DFT results

orthorhombic Pd3Ag5 (No. 65), (2 2 1) facet by RPBE (remark: on (221), next to Ag and Pd) → barrier to splitting adsorbed O2 in RPBE 1.05 eV, barrier to splitting gaseous O2 in RPBE 0.74 eV, energy of O2's fragments side by side in RPBE -0.20 eV, transition-state energy for splitting O2 in RPBE 0.742 eV
L11 NiCu, (01-12) facet by RPBE (remark: on (01−12), next to Cu and Ni) → barrier to splitting adsorbed O2 in RPBE 0.17 eV, energy of O2's fragments side by side in RPBE -2.02 eV, transition-state energy for splitting O2 in RPBE -0.803 eV
L10 MnPd (No. 123), (1 0 1) facet by RPBE (remark: on (101), next to Mn and Pd) → barrier to splitting adsorbed O2 in RPBE 0.122 eV, energy of O2's fragments side by side in RPBE -2.39 eV, transition-state energy for splitting O2 in RPBE -1.23 eV
hexagonal SrCuBi (No. 194), (0001) facet by RPBE (remark: on (0001), next to Cu and Sr) → barrier to splitting adsorbed O2 in RPBE 0.52 eV, transition-state energy for splitting O2 in RPBE -3.106 eV
cubic PtGaGe (No. 216), (1 1 1) facet by RPBE (remark: on the Ge side of (111), next to Ge) → barrier to splitting adsorbed O2 in RPBE 0.107 eV
rocksalt NbC (No. 225), (1 0 0) facet by RPBE (remark: on (100), next to Nb) → barrier to splitting adsorbed O2 in RPBE 0.28 eV, transition-state energy for splitting O2 in RPBE -1.36 eV